r²SCAN predicts that Sn incorporated on the Zn sublattice in zinc-blende ZnSe (F4̄3m) (defect charge of 0) has a q_Bader(Se) averaged over 4 atoms 2.8 Å from the defect center of -0.83 e, a q_Bader(Zn) averaged over 3 atoms 4.0 Å from the defect center of 0.80 e, a q_Bader(Zn) averaged over 8 atoms 4.1 Å from the defect center of 0.80 e, a q_Bader(Se) averaged over 3 atoms 4.6 Å from the defect center of -0.80 e and a Se Bader charge (one atom, 4.7 Å from the defect center) of -0.80 e.